{"compound": "bare Mo(110)", "system": "reaction Hf(NMe2)4 → C8H23HfN4* + H* (by C-H scission; Hf(NMe2)4 = tetrakis(dimethylamido)hafnium) at a full inhibitor layer of 3-hexyne (bound by hexyne → C6H9* + ½ H2; 3.3 per nm²), 1.54 nm² cell", "method": "rev-vdW-DF2//r²SCAN+rVV10", "remark": "not checked against measurements; a product has no bond to the surface, and might desorb", "adsorbed-product state energy with respect to the isolated reactants [eV]": 0.27}
{"compound": "bare Co(0001)", "system": "reaction C4H9S* → C4H8 + SH* at a full inhibitor layer of butanethiol (bound by BuSH → C4H9S* + ½ H2; 6.1 per nm²), 1.47 nm² cell", "method": "r²SCAN+rVV10", "remark": "this method missed its lab check on layers' densities and losses", "ΔE_rxn (adsorbed products) [eV]": 0.96, "ΔEr (gaseous product desorbed) [eV]": 1.43, "ΔE_des (gaseous product) [eV]": 0.48}
{"compound": "Cl-covered Si(001)-2×1", "system": "reaction SiH4(g) + Cl* → SiH3* + HCl(g) (exchange with a surface group; the two bonds swap partners) at a surface Ge atom next to Si, 2.36 nm² cell", "method": "HSE06-D3(BJ)//r²SCAN+rVV10", "remark": "not checked against measurements; other bonds change too", "reaction energy from separated reactants to separated products [eV]": 0.10, "reaction energy ΔE, separated reactants → adsorbed products (before desorption) [eV]": 0.21}
{"compound": "amorphous SiCN:H dielectric whose H atomic fraction is 39% (represented by Si36N22C28H54)", "system": "reaction Si-N + H2S → Si-SH + H-N of one molecule with one Si-N bond, at one 1.73 Å bond picked as typical, with the attacked Si bonded to 2 N and 2 C, and the leaving N to 1 H and 2 Si at angles of 121° and 123° to the bond", "method": "r²SCAN+rVV10", "remark": "this method missed its lab check on reaction energies; the glass is a bond-switching model; the attacked bond doesn't fully break", "E(product) − E(empty glass) − E(free molecule) [eV]": 0.84}
{"compound": "the reaction OSiO* → SiO* + O* on Al/Ir-terminated IrAl(110)", "method": "RPBE//rev-vdW-DF2", "remark": "not checked against measurements; a pose that displaces a surface atom is lower", "energy of reaction with all species adsorbed separately [eV]": 0.78}
{"compound": "CH2CNHC(a) → CH2CNC(a) + H(a) on the Ni(111) facet", "method": "rev-vdW-DF2", "remark": "not checked against measurements", "energy of reaction with all species adsorbed separately [eV]": -0.05}
{"compound": "bare W(110) slab", "system": "reaction HfCp(OMe)3 → Hf(C5H5)(OMe)2* + OMe* (HfCp(OMe)3 = (cyclopentadienyl)trimethoxohafnium) at a full inhibitor layer of butanethiol (bound by BuSH → C4H9* + S* + ½ H2; 2.7 per nm²), 1.48 nm² cell", "method": "rev-vdW-DF2//r²SCAN+rVV10", "remark": "not checked against measurements; the inhibitors move aside, over an unknown barrier", "adsorbed-product state energy with respect to the isolated reactants [eV]": 0.50}
{"compound": "a-Si3N4 slab terminated by NH2 (4.3 nm⁻²) and NH (4.3 nm⁻²)", "system": "reaction N-H* + HfCp(NMe2)3 → N-Hf(C5H5)(NMe2)2* + HNMe2 (HfCp(NMe2)3 = (cyclopentadienyl)tris(dimethylamido)hafnium) at a full inhibitor layer of butylamine (bound by BuNH2 → C4H11N*; 1.7 per nm²), less one molecule per cell,, 1.16 nm² cell", "method": "rev-vdW-DF2//r²SCAN+rVV10", "remark": "not checked against measurements; a spectator ligand has slipped on or left its metal; its edge-sharing tetrahedra may be unusually reactive; one patch of a glass that a learned potential made; the slab has a lower form", "adsorbed-product state energy with respect to the isolated reactants [eV]": -0.73}
{"compound": "the reaction Ru(C2H5)Cp(CO)* → RuCp(CO)* + C2H5* on Ru(10-15)", "method": "r²SCAN+rVV10//rev-vdW-DF2", "remark": "this method puts whole depositions too far uphill", "energy of reaction with all species adsorbed separately [eV]": -0.80}
{"compound": "surface reaction RhCl(PF3)2* + Al* ⟶ Rh(PF3)2* + AlCl* on the Rh(211) slab", "method": "RPBE//rev-vdW-DF2", "remark": "this method puts whole depositions too far uphill; a bond is so stretched that an adsorbate may be little more than its pieces", "energy of reaction with all species adsorbed separately [eV]": -0.99}
{"compound": "scission of chemisorbed SiClOH into adsorbed SiOH and adsorbed Cl on CsCl-type RuSi(110) with Ru/Si termination", "method": "rev-vdW-DF2", "remark": "not checked against measurements", "energy of reaction with all species adsorbed separately [eV]": 0.42}
{"compound": "surface decomposition of SiF2I* to SiF2* + I* on the Si termination of Mo3Si(110)", "method": "rev-vdW-DF2", "remark": "not checked against measurements", "energy of reaction with all species adsorbed separately [eV]": 0.20}
{"compound": "amorphous WO3 with 4.1 OH per nm² (a model of tungsten's native oxide)", "system": "reaction Hf(OiPr)4 → Hf(OiPr)3* + OiPr* (Hf(OiPr)4 = tetraisopropoxohafnium), 1.46 nm² cell", "method": "rev-vdW-DF2//r²SCAN+rVV10", "remark": "not checked against measurements; one patch of a glass that a learned potential made", "adsorbed-product state energy with respect to the isolated reactants [eV]": -1.42}
{"compound": "splitting of surface-bound Si2Cl6 into 2 surface-bound SiCl3 fragments on silicon-terminated CoSi2(111)", "method": "r²SCAN+rVV10//rev-vdW-DF2", "remark": "not checked against measurements", "energy of reaction with all species adsorbed separately [eV]": -1.92}
{"compound": "otherwise bare Si(001)-(2×1) strained −3.0% in plane", "system": "reaction H* + H* → H2(g) (recombinative desorption) at neighbouring atoms of two dimers in one row (Si-H and Si-H), 2.22 nm² cell", "method": "r²SCAN+rVV10", "remark": "not checked against measurements; a state with two lone dangling bonds may have a lower, spin-polarized form", "net reaction energy to the desorbed, separated products [eV]": 1.80, "reaction energy with products still adsorbed [eV]": 1.73, "desorption energy of the volatile product [eV]": 0.07}
{"compound": "reaction Al(EtCp)Cl2* → Al(EtCp)Cl* + Cl* on Al/Co-terminated CoAl(110)", "method": "rev-vdW-DF2", "remark": "this method puts whole depositions too far uphill", "energy of reaction with all species adsorbed separately [eV]": -0.14}
{"compound": "the reaction cyclo[CH(Si)CHCHCHCH]* → (Cp)* + Si* on Si/Ti-terminated C54-TiSi2(131) (axes a < b < c)", "method": "RPBE//rev-vdW-DF2", "remark": "not checked against measurements", "energy of reaction with all species adsorbed separately [eV]": -0.96}
{"compound": "surface reaction Si2H6* + Br* → SiH3SiH2* + HBr* on the Si-terminated (112) surface of tetragonal MoSi2", "method": "RPBE//rev-vdW-DF2", "remark": "not checked against measurements", "energy of reaction with all species adsorbed separately [eV]": 0.63}
{"compound": "CH2C(O)CHC(O)O* → CH2C(CH)O* + CO2* on Cu(111)", "method": "rev-vdW-DF2", "remark": "not checked against measurements", "energy of reaction with all species adsorbed separately [eV]": 0.71}
{"compound": "OH-covered wurtzite ZnO(0001) with 5.6 bridging OH groups per nm²", "system": "reaction O-ZnEt* + O3 → O-Zn(CH2CH2-OOOH)* (oxidant's insertion; following O-H* + ZnEt2 → O-ZnEt* + C2H6; the grafted Zn is bonded to one O and one OH of the surface), 1.08 nm² cell", "method": "RPBE//r²SCAN+rVV10", "remark": "not checked against measurements; the polar slab has an unscreened field", "energy change on going from the separated reactants to the product [eV]": -1.38, "reaction energy for the lowest-energy site found, from separated reactants to product [eV]": -1.74}
{"compound": "dissociation of adsorbed CH3CHCH into adsorbed CH3CCH and H on Mo/N-terminated β-Mo2N(001)", "method": "optB88-vdW//rev-vdW-DF2", "remark": "not checked against measurements", "energy of reaction with all species adsorbed separately [eV]": -0.08}
{"compound": "a-InGaZnO4 (6.9 OH/nm²)", "system": "reaction O-H* + Hf(NMe2)4 → O-Hf(NMe2)3* + HNMe2 (Hf(NMe2)4 = tetrakis(dimethylamido)hafnium), 1.16 nm² cell", "method": "optB88-vdW//r²SCAN+rVV10", "remark": "not checked against measurements; one patch of a glass that a learned potential made; the slab has a lower form", "adsorbed-product state energy with respect to the isolated reactants [eV]": -2.95, "reaction energy from the separated reactants to the separated products [eV]": -1.98, "energy of the separated products relative to the separated reactants, with surface annealing [eV]": -2.06, "ΔE_des (gaseous product) [eV]": 0.97}
{"compound": "CO(ads) → C(ads) + O(ads) over Si-terminated TaSi2 (10-12)", "method": "r²SCAN+rVV10//rev-vdW-DF2", "remark": "not checked against measurements; the surface itself rearranges", "energy of reaction with all species adsorbed separately [eV]": -1.00}
{"compound": "TiN(100) (clean surface)", "system": "reaction SiMe2(tBu)(NMe2) → C8H20NSi* + H* (by C-H scission, on the surface's metal atoms; SiMe2(tBu)(NMe2) = (tert-butyl)(dimethylamino)dimethylsilane), 1.16 nm² cell", "method": "r²SCAN+rVV10", "remark": "not checked against measurements", "adsorbed-product state energy with respect to the isolated reactants [eV]": -0.43}
{"compound": "Si52N56H16 supercell representing Si-rich amorphous SiN:H with 13 at% H", "system": "reaction Si-H + H2O → Si-OH + H2 of one molecule with one Si-H bond, at one 1.49 Å bond picked as typical, with the attacked Si bonded to 1 H, 1 N and 2 Si, and the leaving H to 1 Si", "method": "r²SCAN+rVV10", "remark": "this method missed its lab check on reaction energies; the glass is a bond-switching model", "energy of reaction (referenced to the free gas and pristine glass, with the byproduct desorbed to the gas phase, negative when favorable) [eV]": -1.03}
{"compound": "amorphous Al2O3 with 7.2 OH per nm²", "system": "reaction CHO2* + H* → H2 + CO2* at a full inhibitor layer of HCOOH (bound by HCOOH + OH* → CHO2* + H2O; 4.5 per nm²), 1.11 nm² cell", "method": "rev-vdW-DF2//r²SCAN+rVV10", "remark": "r2SCAN+rVV10 missed its lab check on layers' densities and losses; a product that is written as adsorbed lies loose; one patch of a glass that a learned potential made; other bonds change too; the gaseous product is hardly bound there; the initial surface has a lower form; the slab has a lower form", "ΔE_rxn (adsorbed products) [eV]": 0.88}
{"compound": "a-SiO2 (4.1 OH/nm²)", "system": "reaction O-H* + MoOCl4 → O-MoCl4(OH)*, 1.45 nm² cell", "method": "r²SCAN+rVV10", "remark": "not checked against measurements; one patch of a glass that a learned potential made; the product is barely a minimum; the slab has a lower form", "adsorbed-product state energy with respect to the isolated reactants [eV]": -0.13}
{"compound": "the reaction SiClF3* → SiClF2* + F* on Si-terminated tetragonal WSi2(112)", "method": "rev-vdW-DF2", "remark": "not checked against measurements", "energy of reaction with all species adsorbed separately [eV]": -1.11}
{"compound": "reaction Ir(C2H4)2(acac)* + O* → Ir(C2H4)2* + CH3C(O)2CHC(CH3)O* on Ir(211)", "system": "acac: acetylacetonate", "method": "r²SCAN+rVV10//rev-vdW-DF2", "remark": "this method puts whole depositions too far uphill", "energy of reaction with all species adsorbed separately [eV]": -1.03}
{"compound": "Ta(NH3)Br5* dissociation to Ta(NH2)Br5* + H* over ε-TaN(10-11) with N termination", "method": "optB88-vdW//rev-vdW-DF2", "remark": "this method puts whole depositions too far uphill", "energy of reaction with all species adsorbed separately [eV]": -1.31}
{"compound": "a-HfO2 (6.7 OH/nm²)", "system": "reaction O-H* + HfCp(NMe2)3 → O-Hf(C5H5)(NMe2)2* + HNMe2 (HfCp(NMe2)3 = (cyclopentadienyl)tris(dimethylamido)hafnium) at a full inhibitor layer of acetylacetone (enol) (bound by Hacac + OH* → C5H7O2* + H2O; 3.3 per nm²), 1.19 nm² cell", "method": "HSE06-D3(BJ)//r²SCAN+rVV10", "remark": "not checked against measurements; a surface atom is drawn up, over an unknown barrier; one patch of a glass that a learned potential made", "adsorbed-product state energy with respect to the isolated reactants [eV]": 0.67, "reaction energy from the separated reactants to the separated products [eV]": 0.74}
{"compound": "amorphous MoO3 with an OH density of 4.1 nm⁻², as a model of native Mo oxide", "system": "reaction MoCl5 → MoCl4* + Cl* at a full inhibitor layer of butanethiol (bound by BuSH + OH* → C4H9S* + H2O; 4.1 per nm²), 1.46 nm² cell", "method": "r²SCAN+rVV10", "remark": "not checked against measurements; a product has no bond to the surface, and might desorb; a surface atom is drawn up, over an unknown barrier; includes a rearrangement of the surface; may be too low, as electrons probably enter the slab's coarsely sampled conduction band; one patch of a glass that a learned potential made; other bonds change too", "adsorbed-product state energy with respect to the isolated reactants [eV]": -0.59}